the gas-phase reaction SnHCl3 → SnHCl2 + Cl was studied in ωB97M-V//PBE0-D3(BJ), where its DH_298 (bond dissociation enthalpy) equals 366.5 kJ/mol, its reaction Gibbs energy, Δ$_{r}$G, at T = 298 K and p = 1 bar equals 324 kJ/mol, its reaction Gibbs energy, Δ$_{r}$G, at T = 500 K and p = 1 bar equals 294 kJ/mol and its reaction Gibbs energy, Δ$_{r}$G, at T = 700 K and p = 1 bar equals 264 kJ/mol.
Within PBEsol, Ca$_{6}$Cu$_{2}$Sn$_{7}$ intermetallic (C2/m, no. 12) (relaxed using the r2SCAN functional, b the shortest axis and a the longest) is found to have an average Fermi velocity of 6.88 ×10⁵ m/s.